DFT results

formula, symmetry, method, remark, result, experimental value
Al3Mn, P42/mnm, MACE-MPA-0 (machine-learned potential), -, elastic constant C44 81.68 GPa; highest zone-centre vibration of the computed cell 334.0 cm⁻¹; Poisson's ratio (Hill average) 0.243; longitudinal speed of sound in a polycrystal 6.947 km/s; transverse speed of sound in a polycrystal 4.050 km/s; elastic Debye temperature 529.2 K, -
CuNiTa, P-6m2, PET-OMat-S (machine-learned potential), -, elastic constant C44 45.06 GPa; Poisson's ratio (Hill average) 0.325; longitudinal speed of sound in a polycrystal 4.807 km/s; transverse speed of sound in a polycrystal 2.450 km/s; elastic Debye temperature 344.0 K, -
RuMoHf2, P4/mmm, PET-OMat-S (machine-learned potential), -, elastic constant C44 60.93 GPa; Poisson's ratio (Hill average) 0.337; longitudinal speed of sound in a polycrystal 4.481 km/s; transverse speed of sound in a polycrystal 2.220 km/s; elastic Debye temperature 285.0 K, -
scheelite-type MoCaO4, I41/a, PET-OMat-S (machine-learned potential), -, elastic constant C44 29.05 GPa; Poisson's ratio (Hill average) 0.309; longitudinal speed of sound in a polycrystal 5.293 km/s; transverse speed of sound in a polycrystal 2.784 km/s; elastic Debye temperature 389.9 K, "C44 36.9 GPa (tetragonal 4/m, single crystal), Poisson's ratio 0.286 (tetragonal, single crystal, 298 K, Hill average of single-crystal constants, adiabatic, ultrasonic pulse), longitudinal speed of sound 5.634 km/s (293 K, Hill average from single-crystal elastic constants), transverse speed of sound 3.066 km/s (tetragonal, single crystal, 298 K, Hill average of single-crystal constants, adiabatic, ultrasonic pulse), Debye temperature 432.8 K (298 K, from elastic constants, Hill average from single-crystal elastic constants, ultrasonic pulse)"
CdSiP2, I-42d, hybrid DFT (HSE06), -, elastic constant C44 58.84 GPa; Poisson's ratio (Hill average) 0.279; longitudinal speed of sound in a polycrystal 5.990 km/s; transverse speed of sound in a polycrystal 3.318 km/s; elastic Debye temperature 397.6 K, Debye temperature 282 K (chalcopyrite)
AuTi2, I4/mmm, EAM (force field), doubtful: it relaxed to a cell whose proportions differ from the given one's by over 8%, elastic constant C44 43.18 GPa; Poisson's ratio (Hill average) 0.387; longitudinal speed of sound in a polycrystal 4.023 km/s; transverse speed of sound in a polycrystal 1.730 km/s; elastic Debye temperature 222.1 K, -
Ni6Sc2Si, P-3m1, PET-OMat-S (machine-learned potential), -, elastic constant C44 24.97 GPa; Poisson's ratio (Hill average) 0.378; longitudinal speed of sound in a polycrystal 5.645 km/s; transverse speed of sound in a polycrystal 2.503 km/s; elastic Debye temperature 356.9 K, -
ZnYIn, P-62m, PET-OMAD-S (machine-learned potential), -, elastic constant C44 56.50 GPa; highest zone-centre vibration of the computed cell 179.8 cm⁻¹; Poisson's ratio (Hill average) 0.274; longitudinal speed of sound in a polycrystal 4.104 km/s; transverse speed of sound in a polycrystal 2.290 km/s; elastic Debye temperature 272.9 K, -
GaKPo2, I4/mcm, DFT-PBEsol, -, elastic constant C44 9.93 GPa; Poisson's ratio (Hill average) 0.259; longitudinal speed of sound in a polycrystal 2.276 km/s; transverse speed of sound in a polycrystal 1.298 km/s; elastic Debye temperature 133.6 K, -
Pb4Cd2Se5Te, P-3m1, PET-OMAD-S (machine-learned potential), -, elastic constant C44 31.03 GPa; Poisson's ratio (Hill average) 0.320; longitudinal speed of sound in a polycrystal 3.138 km/s; transverse speed of sound in a polycrystal 1.615 km/s; elastic Debye temperature 179.3 K, -
Ni3Cu2Ge2, R-3m, MACE-MPA-0 (machine-learned potential), -, elastic constant C44 34.30 GPa; Poisson's ratio (Hill average) 0.365; longitudinal speed of sound in a polycrystal 4.800 km/s; transverse speed of sound in a polycrystal 2.212 km/s; elastic Debye temperature 318.8 K, -
B3N2As, R32, PET-OMat-S+D3(BJ) (machine-learned potential), -, elastic constant C44 2.87 GPa; Poisson's ratio (Hill average) 0.227, -
Ni5PtCo, R3m, EAM (force field), -, elastic constant C44 62.23 GPa; Poisson's ratio (Hill average) 0.329; longitudinal speed of sound in a polycrystal 4.896 km/s; transverse speed of sound in a polycrystal 2.470 km/s; elastic Debye temperature 365.6 K, -
CaMgGa3, I-4m2, MACE-MPA-0 (machine-learned potential), -, elastic constant C44 27.21 GPa; Poisson's ratio (Hill average) 0.251; longitudinal speed of sound in a polycrystal 4.214 km/s; transverse speed of sound in a polycrystal 2.431 km/s; elastic Debye temperature 289.6 K, -
Ni11CoFe4, P4/mmm, EAM (force field), -, elastic constant C44 115.2 GPa; Poisson's ratio (Hill average) 0.312, -
ZrGeO4, I41/amd, MACE-MPA-0+D3(BJ) (machine-learned potential), -, elastic constant C44 82.22 GPa; highest zone-centre vibration of the computed cell 854.0 cm⁻¹; Poisson's ratio (Hill average) 0.324; longitudinal speed of sound in a polycrystal 7.631 km/s; transverse speed of sound in a polycrystal 3.893 km/s; elastic Debye temperature 566.6 K, -
Ti6N2O, P-31m, SevenNet-l3i5 (machine-learned potential), -, elastic constant C44 63.38 GPa; Poisson's ratio (Hill average) 0.303; longitudinal speed of sound in a polycrystal 7.521 km/s; transverse speed of sound in a polycrystal 3.995 km/s; elastic Debye temperature 571.1 K, -
Pt4Mo, I4/mmm, EAM (force field), -, elastic constant C44 69.45 GPa; Poisson's ratio (Hill average) 0.398, -
AlAuTa2, P4/mmm, MACE-MPA-0 (machine-learned potential), -, elastic constant C44 106.2 GPa; Poisson's ratio (Hill average) 0.347; longitudinal speed of sound in a polycrystal 4.302 km/s; transverse speed of sound in a polycrystal 2.084 km/s; elastic Debye temperature 271.3 K, -
ScYCSe, R3m, DFT-PBEsol, -, elastic constant C44 67.02 GPa; Poisson's ratio (Hill average) 0.248; longitudinal speed of sound in a polycrystal 6.170 km/s; transverse speed of sound in a polycrystal 3.573 km/s; elastic Debye temperature 453.3 K, -
Sc4Y3N7, I4mm, SevenNet-l3i5+D3(BJ) (machine-learned potential), -, elastic constant C44 123.5 GPa; Poisson's ratio (Hill average) 0.217, -
RbKMg2Sb2, P4mm, PET-OMAD-S (machine-learned potential), -, elastic constant C44 10.22 GPa; Poisson's ratio (Hill average) 0.245; longitudinal speed of sound in a polycrystal 3.318 km/s; transverse speed of sound in a polycrystal 1.928 km/s; elastic Debye temperature 200.3 K, -
ZnHg3Te4, I-42m, DFT-PBEsol, -, elastic constant C44 22.88 GPa; Poisson's ratio (Hill average) 0.337; longitudinal speed of sound in a polycrystal 2.955 km/s; transverse speed of sound in a polycrystal 1.465 km/s; elastic Debye temperature 153.1 K, -
MnIr2Al4, R-3m, MACE-MPA-0 (machine-learned potential), -, elastic constant C44 60.13 GPa; Poisson's ratio (Hill average) 0.296; longitudinal speed of sound in a polycrystal 5.457 km/s; transverse speed of sound in a polycrystal 2.937 km/s; elastic Debye temperature 395.5 K, -